Compound & Case & Functional & Mean atomic charge of Zn from Bader analysis [e] & Mean atomic charge of Mg from Bader analysis [e] & Mean atomic charge of Na from Bader analysis [e] & Mean atomic charge of O from Bader analysis [e] \\
\hline
zinc blende Zn0.67Mg0.33O with Na on 8.33% of the cation sites and compensating vacancies on 4.17% of the O sites & stress-free, one quasi-random Zn28Mg16Na4O46 cell & r²SCAN+rVV10 & 1.25 & 1.73 & 0.85 & -1.43 \\